Compound	Space group	Method	Bulk modulus [GPa]	experiment
monoclinic V2AlCa2O9	No. 11	r2SCAN+U	73	-
monoclinic La2Ca3Sb3O14	No. 12	r²SCAN	141	-
tetragonal V4AlMg2LiO8	No. 122	r2SCAN+U	174	-
orthorhombic SnY14Li2Si15	No. 25	r²SCAN	79	-
trigonal Mo3ZrO8	No. 164	r²SCAN	208	-
monoclinic V2O5	No. 9	r²SCAN	33	V2O5 (Pmmn): bulk modulus = 50 GPa
Y5Ru3	I4/mcm	r²SCAN	78	-
orthorhombic GaRu2Tm2DyGe2	No. 63	r²SCAN	107	-
rhombohedral AlGaF6	No. 148	r²SCAN	44	-
cubic NbBi12O20	No. 197	r2SCAN+rVV10	60	-
rhombohedral Sn6Ca3SrGe2P8	No. 166	r²SCAN	50	-
monoclinic Ta12TlS8	No. 5	r²SCAN	54	-
orthorhombic Bi2RaTe4	No. 62	r2SCAN+rVV10	38	-
monoclinic IrSi2	No. 12	PBEsol	195	-
rhombohedral TaScPbBaO6	No. 160	r²SCAN	142	-
orthorhombic VNi23Mg12O36	No. 38	r2SCAN+U	196	-